DFT results

Task: estimate the DD-PBE0 on HSE06 geometries result for O on N's site next to a vacancy of N in β-Si3N4 (P63/m) (charge +1, spin 1/2, on the N site with 3 Si at a mean 1.73 Å and the N site with 3 Si at a mean 1.74 Å, about Cs symmetry) (remark: this charge is never the stable one).
Answer: N↑ − N↓ summed over all N atoms 0.31 electrons, N↑ − N↓ summed over all O atoms 0.04 electrons and N↑ − N↓ summed over all Si atoms 0.66 electrons